Calculated properties

- InGaZnO4 (amorphous), O atom (bonded to 2 Ga and 1 Zn; 2.63 Å from the defect) at an O vacancy holding one H (charge +1; as H on metal; the missing O was bonded to 1 In, 2 Ga and 1 Zn; nearest metals Ga at 1.8 Å, Zn at 2.1 Å, In at 2.3 Å, Ga at 2.3 Å and Ga at 3.4 Å): r2SCAN meta-GGA (remark: such values missed their lab check; a learned potential made the glass) ¹⁷O quadrupole coupling constant (C_Q) 5.86 MHz, asymmetry parameter of the nuclear quadrupole interaction 0.76
- non-crystalline In–Ga–Zn oxide with [In]:[Ga]:[Zn] = 1:4:1, O atom (bonded to 3 Ga at 1.83 to 1.98 Å), quenched structure 1, no defects: r2SCAN meta-GGA (remark: such values missed their lab check; a learned potential made the glass) ¹⁷O quadrupole coupling constant (C_Q) 4.90 MHz, asymmetry parameter of the nuclear quadrupole interaction 0.55
- non-crystalline In–Ga–Zn oxide with [In]:[Ga]:[Zn] = 2:1:2, O atom (bonded to 3 In at 2.05 to 2.15 Å), quenched structure 3, no defects: r2SCAN meta-GGA (remark: such values missed their lab check; a learned potential made the glass) ¹⁷O quadrupole coupling constant (C_Q) 5.69 MHz, asymmetry parameter of the nuclear quadrupole interaction 0.25
- amorphous In-Ga-Zn oxide (In:Ga:Zn = 3:2:1), O atom (bonded to 2 In and 1 Ga at 1.91 to 2.11 Å), defect-free, quenched sample 1: r²SCAN with semicore states (remark: such values missed their lab check; a learned potential made the glass) ¹⁷O quadrupole coupling constant (C_Q) 6.02 MHz
- non-crystalline In–Ga–Zn oxide with [In]:[Ga]:[Zn] = 1:2:1, O atom (bonded to 2 Ga and 1 Zn; 2.61 Å from the defect) at interstitial H (charge -1; as a hydroxyl; nearest metals Zn at 2.3 Å, Ga at 2.4 Å, Zn at 2.9 Å, In at 2.9 Å and Ga at 3.0 Å): LAK on r²SCAN geometries (remark: such values missed their lab check; a learned potential made the glass; metals trap two of the electrons, and in HSE06 such forms are almost never as stable as charge +1; includes a lasting rearrangement of the glass) ¹⁷O quadrupole coupling constant (C_Q) 4.74 MHz
- non-crystalline In–Ga–Zn oxide with [In]:[Ga]:[Zn] = 2:3:1, O atom (bonded to 2 In, 1 Ga and 1 Zn; 3.94 Å from the defect) at an O vacancy (charge 0; the missing O was bonded to 1 In and 2 Ga; nearest metals Ga at 1.4 Å, Ga at 1.7 Å, In at 2.3 Å, Ga at 3.5 Å and Zn at 3.6 Å): LAK on r²SCAN geometries (remark: such values missed their lab check; a learned potential made the glass; the sign means little, as η is near 1) ¹⁷O quadrupole coupling constant (C_Q) -2.21 MHz
- non-crystalline In–Ga–Zn oxide with [In]:[Ga]:[Zn] = 1:1:2, O atom (bonded to 3 In and 1 Zn at 1.97 to 2.30 Å), quenched structure 2, no defects: LAK on r²SCAN geometries (remark: such values missed their lab check; a learned potential made the glass) ¹⁷O quadrupole coupling constant (C_Q) 2.67 MHz
- non-crystalline In–Ga–Zn oxide with [In]:[Ga]:[Zn] = 1:1:4, O atom (bonded to 1 In and 3 Zn; 3.52 Å from the defect) at an O vacancy (charge +2; the missing O was bonded to 1 In and 3 Zn; nearest metals In at 2.0 Å, Zn at 2.4 Å, Zn at 2.4 Å, Zn at 2.5 Å and Zn at 3.1 Å): HSE06 on r²SCAN geometries (remark: such values missed their lab check; a learned potential made the glass) ¹⁷O quadrupole coupling constant (C_Q) 1.40 MHz
- amorphous In-Ga-Zn oxide (In:Ga:Zn = 10:1:1), O atom (bonded to 2 In and 1 Ga at 1.92 to 2.23 Å), defect-free, quenched sample 3: r²SCAN with semicore states (remark: such values missed their lab check; a learned potential made the glass) ¹⁷O quadrupole coupling constant (C_Q) 5.10 MHz
- non-crystalline In–Ga–Zn oxide with [In]:[Ga]:[Zn] = 3:1:2, O atom (bonded to 2 In, 1 Ga and 1 Zn at 1.97 to 2.25 Å), quenched structure 5, no defects: HSE06 on r²SCAN geometries (remark: such values missed their lab check; a learned potential made the glass) ¹⁷O quadrupole coupling constant (C_Q) 2.22 MHz
- amorphous GaZnO_x (Ga/Zn = 1/1), O atom (bonded to 2 Ga and 1 Zn; 3.44 Å from the defect) at interstitial H (charge -1; as H on metal; nearest metals Zn at 1.6 Å, Ga at 2.2 Å, Ga at 2.4 Å, Ga at 2.9 Å and Ga at 3.0 Å): LAK on r²SCAN geometries (remark: such values missed their lab check; a learned potential made the glass; usually not the lowest form at this charge) ¹⁷O quadrupole coupling constant (C_Q) 4.54 MHz
- amorphous InZnO_x (In/Zn = 1/1), O atom (bonded to 2 In and 1 Zn; 1.67 Å from the defect) at interstitial H (charge -1; as a hydroxyl; nearest metals Zn at 2.5 Å, Zn at 2.5 Å, Zn at 2.6 Å, In at 2.6 Å and In at 2.6 Å): HSE06 on r²SCAN geometries (remark: such values missed their lab check; a learned potential made the glass; metals trap two of the electrons, and in HSE06 such forms are almost never as stable as charge +1) ¹⁷O quadrupole coupling constant (C_Q) 4.06 MHz